Calculated properties

SiGe(0 0 1) (C2/c, no. 15), 4.8 Å film, hydrogen-capped / PET-OMAD-S (machine-learned potential) / excess energy per unit surface area vs. the bulk and free H₂ molecules: 0.205 J/m^2
Ge (Ia-3), (110) surface, 9.7 Å film, hydrogen-capped / LDA / excess energy per unit surface area vs. the bulk and free H₂ molecules: 0.307 J/m^2
hexagonal diamond silicon(101̄0) (P6₃/mmc, no. 194), 13.3 Å film, hydrogen-capped / GGA-PBE / excess energy per unit surface area vs. the bulk and free H₂ molecules: 0.144 J/m^2
zinc-blende SnGe(1 1 0), 11.0 Å film, hydrogen-capped / GGA-PBE / excess energy per unit surface area vs. the bulk and free H₂ molecules: 0.419 J/m^2
C (carbon) (R3̄, no. 148), (101̄1) surface plane, 7.1 Å film, hydrogen-capped / GGA-PBEsol / excess energy per unit surface area vs. the bulk and free H₂ molecules: -1.591 J/m^2
zinc-blende SiSn(1 1 0), 8.6 Å film, hydrogen-capped / LDA (remark: doubtful: the pseudopotential, basis or grid may have caused an error) / excess energy per unit surface area vs. the bulk and free H₂ molecules: 0.140 J/m^2
3C-silicon carbide(1 1 0) (F4̄3m, no. 216), 7.7 Å film, hydrogen-capped / GGA-PBE / excess energy per unit surface area vs. the bulk and free H₂ molecules: -0.110 J/m^2
alpha-Sn (Fd-3m), (111) surface, 15.1 Å film, hydrogen-capped / GGA-PBEsol / excess energy per unit surface area vs. the bulk and free H₂ molecules: 0.389 J/m^2
SnSi₃(112̄0) (P3m1, no. 156), 8.1 Å film, hydrogen-capped / SevenNet-0 (machine-learned potential) / excess energy per unit surface area vs. the bulk and free H₂ molecules: 0.027 J/m^2
SnSi₂Ge₃(1 0 0) (I4̄m2, no. 119), 6.1 Å film, hydrogen-capped / GGA-PBE (remark: doubtful: it includes the strain energy of another functional's geometry) / excess energy per unit surface area vs. the bulk and free H₂ molecules: 0.154 J/m^2